Simulation summary

1. Mg4NF5 (space group C2/m, #12): r2SCAN formation energy relative to the convex hull 93 meV/atom, cohesive energy of the solid 4.63 eV atom⁻¹, volumetric mass density 3.05 g/cm3
2. Ba2Au4Ge3As (space group P-4m2): r2SCAN formation energy -0.55 eV atom⁻¹
3. Li2MnF5 (space group C2/c, #15): r2SCAN+U n-type DOS effective mass 38 m_0, conduction-band effective DOS at 300 K 6e+21 per cm³, energy separation to the next conduction band of the same spin 0.00 eV, effective mass of a hole (m*h) 18 m_0, hole density-of-states effective mass 21 m_0, effective density of states in the valence band at 300 K 2.4e+21 per cm³
4. C11H9N5OS (space group P-1): r2SCAN+rVV10 atomic volume 10.2 Å³/atom
5. PtAsO4 (space group I4_1md, #109): r2SCAN Im ε_inter at ħω = 3 eV 3.1, Im ε_inter at ħω = 5 eV 5.1
6. FeNi4Al (space group C2/m): r2SCAN average Bader charge of Fe 0.44 e, average Bader charge of Ni -0.60 e, average Bader charge of Al 1.94 e
7. SrPtGa (space group P2_13, #198): r2SCAN formation energy -0.92 eV atom⁻¹
8. HfCo4Ga3 (space group P4/mmm, #123): r2SCAN calculated bandgap 0.00 eV
9. La2PdCu3Sb4 (space group P-4m2): r2SCAN average Bader charge of La 1.58 e, average Bader charge of Pd -0.69 e, average Bader charge of Cu -0.16 e, average Bader charge of Sb -0.50 e
10. Ti2PdPtCu2Ga2 (space group P-4m2, #115): r2SCAN 3d-projected local density of states at the Fermi level per eV per titanium atom 0.94, 4d-projected local density of states at the Fermi level per eV per palladium atom 0.14, 5d-projected local density of states at the Fermi level per eV per platinum atom 0.22, 3d-projected local density of states at the Fermi level per eV per copper atom 0.15, 4s-projected local density of states at the Fermi level per eV per gallium atom 0.012, 4p-projected local density of states at the Fermi level per eV per gallium atom 0.21
11. Ir2Ga2Si (space group P-3m1, #164): r2SCAN plasma frequency 5.93 eV, root mean square (RMS) electron velocity on the Fermi surface 7.36 ×10⁵ m/s, λ × ρ0 10.8 ×10⁻¹⁶ Ω m², ωp,min 4.81 eV, plasma frequency along the direction where it is highest 6.41 eV, ρλ along the most favorable axis 9.46 ×10⁻¹⁶ Ω m²
12. Y2HfAu6 (space group C2/m): r2SCAN bare conduction-electron plasma energy Ep 3.34 eV, minimum principal-axis bare plasma energy ħω_p,min 2.90 eV, energy of the lowest plasmon mode 11.41 eV, total solar absorptance of an opaque surface 45 %, VLT (10 nm film) 29 %, hyperbolic window width 0.00 eV
13. Y5RuAg4 (space group P4/mmm, #123): r2SCAN ρλ product along the least favorable axis 17.1 ×10⁻¹⁶ Ω m²
14. BiCu2S3 (space group Fdd2): r2SCAN ρλ product along the least favorable axis 54.5 ×10⁻¹⁶ Ω m²
15. SnBr2 (space group P6_3/m, #176): r2SCAN+rVV10 atomic volume 31.8 Å³/atom
16. SrSnGe (space group P3m1, #156): r2SCAN 4d-projected local density of states at the Fermi level per eV per strontium atom 0.032, 5s-projected local density of states at the Fermi level per eV per tin atom 0.020, 5p-projected local density of states at the Fermi level per eV per tin atom 0.032, 4s-projected local density of states at the Fermi level per eV per germanium atom 0.017, 4p-projected local density of states at the Fermi level per eV per germanium atom 0.050